Calculated properties

crystal, space group, case, functional, remark, result
stannite Cu₂CdGeSe₄, -, biaxially strained by -1.2% in the (001) plane, PBEsol+U, -, "energy relative to the unstrained cell 1.499 meV/atom; mean in-plane stress, positive in tension -0.871 GPa"
PdNi₇Ge₇Si, "Pm, #6", biaxially strained by +0.8% in the (001) plane, SevenNet-l3i5 (machine-learned potential), -, "energy relative to the unstrained cell 0.680 meV/atom; mean in-plane stress, positive in tension 0.986 GPa"
zinc blende GaN, -, biaxially strained by -1.2% in the (110) plane, PET-OMat-S (machine-learned potential), -, "energy relative to the unstrained cell 3.968 meV/atom; mean in-plane stress, positive in tension -4.622 GPa"
ZrPtSi, "Pnma, #62", shear strain of +2.25% between the [100] and [001] directions, DFT (PBE), -, energy relative to the unstrained cell 2.690 meV/atom; shear stress 2.330 GPa
PtPdAu₆, "P4/mmm, #123", biaxially strained by +2.4% in the (001) plane, DFT (PBE), doubtful, energy relative to the unstrained cell 2.484 meV/atom
SnSi5C6, R3, -0.8% biaxial strain in the (0001) plane, MACE-MPA-0 (machine-learned potential), -, "energy relative to the unstrained cell 2.220 meV/atom; mean in-plane stress, positive in tension -3.989 GPa"
Zr₃Ge₃N₈, "C2, #5", biaxially strained by -0.5% in the (100) plane, SevenNet-l3i5 (machine-learned potential), -, "energy relative to the unstrained cell 0.349 meV/atom; mean in-plane stress, positive in tension -0.848 GPa"
CeRu₂Si₂, "I4/mmm, #139", biaxially strained by -1% in the (001) plane, DFT (PBEsol), -, "energy relative to the unstrained cell 3.707 meV/atom; mean in-plane stress, positive in tension -3.312 GPa"
InSe, -, "nanosheet, under an in-plane biaxial strain of -0.5%", CHGNet 0.3.0 (machine-learned potential), -, "energy relative to the unstrained cell 0.210 meV/atom; mean in-plane stress, positive in tension -0.190 N/m"
Zn₂SSe, "P3m1, #156", -1.5% strain applied along the [0001] axis, PET-OMat-S (machine-learned potential), -, "energy relative to the unstrained cell 1.711 meV/atom; uniaxial stress, positive in tension -1.630 GPa"
WS₂, "P6₃/mmc, #194", biaxially strained by -1.5% in the (0001) plane, PBE+D3(BJ), -, "energy relative to the unstrained cell 7.877 meV/atom; mean in-plane stress, positive in tension -4.820 GPa"
KRb3Ni2O4, Amm2, "+2.4% biaxial strain in the (001) plane, other dimensions held", WC, doubtful: it includes the strain energy of another functional's geometry, energy relative to the unstrained cell 17.76 meV/atom